Q: What does r2SCAN meta-GGA give for AuPd4Ca2Sb3 (P-4m2)?
A: The states at Fermi level with spin-orbit coupling is 0.50 per eV per atom.

Task: estimate the r²SCAN+U result for UCuO4 (P2_1/c).
Answer: volume 13.1 Å³/atom

Q: What does r2SCAN meta-GGA give for PtLaGeSi2 (I4mm)?
A: The mean interband ε2 from 800 to 2500 nm is 27.

Q: What does r2SCAN meta-GGA give for CaHfIr2Al (I-4m2)?
A: The elastic constant (C11) is 158 GPa, the elastic constant (C12) is 107 GPa, the elastic constant (C13) is 109 GPa, the elastic constant (C33) is 226 GPa, the elastic constant (C44) is 29.6 GPa and the elastic constant (C66) is 67.4 GPa.

Q: What does HSE06 hybrid DFT give for CuEuK2Cl6 (I4/mmm)?
A: The calculated gap of one spin is 5.35 eV.

Q: What does r²SCAN+rVV10 give for SnLaTe3 (C2/m)?
A: The elastic constant (C46) is 0.2 GPa.

Task: estimate the r2SCAN meta-GGA result for SrCu7O12 (Im-3) (remark: metallic, and in good metals electrons carry most of the heat).
Answer: bulk over shear modulus 2.48, longitudinal sound speed 6.87 km/s, transverse sound speed 3.52 km/s, mean sound speed 3.94 km/s, Debye temperature 553 K and minimum lattice thermal conductivity 1.7 W/(m K)

Task: estimate the r2SCAN meta-GGA result for ZrScP (P-62m).
Answer: states at the Fermi level per eV per atom of its element (Sc 3d) 0.66, states at the Fermi level per eV per atom of its element (Zr 4d) 0.75 and states at the Fermi level per eV per atom of its element (P 3p) 0.070

Task: estimate the HSE06 hybrid DFT result for SbSeF (P3m1).
Answer: calculated band gap 1.21 eV

Task: estimate the r2SCAN meta-GGA result for AgAl2O6P (C2/c).
Answer: nearest neighbours (P–O) 1.52 Å, nearest neighbours (Al–O) 1.77 Å and nearest neighbours (Ag–O) 2.42 Å

Task: estimate the r²SCAN+U result for MoRbFr2F6 (Fm-3m).
Answer: other spins edge below the valence band top 3.22 eV and other spins edge above the conduction band bottom 0.14 eV

Task: estimate the r²SCAN+rVV10 result for TmBaCsCl6 (P-31c).
Answer: formation energy -2.70 eV/atom